DFT results

* V_O + 2H near the interface of a-Al$_2$O$_3$ on bixbyite In$_2$O$_3$(001), depth into In$_2$O$_3$ (bixbyite) from interface 1: 7.3 Å: TASK (remark: one site in one model; a metastable level in HSE06; the passivant doesn't stay bonded at the defect; the same calculation in HSE06 missed its lab check) thermodynamic charge transition level ε(+3/+2) above the valence-band maximum of bixbyite In$_2$O$_3$ 0.85 eV